Calculated properties

[HISS] vacant O site near the boundary between non-crystalline HfO2 and non-crystalline InGaZn4O7, at a depth of 3.1 Å in amorphous HfO2 from interface 2, with 3 Hf and 1 Zn nearest neighbors (remark: one site in one model; shallow levels aren't counted; a nearby site is lower; a lower state of another sort isn't counted; a lower structure may be missing): stable charge across the gap of amorphous InGaZn4O7 = 2 e